Calculated properties

formula & system & functional & remark & ⁴⁷Ti quadrupolar coupling constant [MHz] & asymmetry parameter η \\
\hline
rutile (TiO$_2$) & $\mathrm{Pt_{Ti}}$ defect, charge -1, spin 1/2, about D2h symmetry, nucleus: Ti with 6 O at 1.91 to 2.01 Å, 2.95 Å from the atom with the most spin, mean of 2 alike & HSE & not checked against measurements & 18.6 & 0.76 \\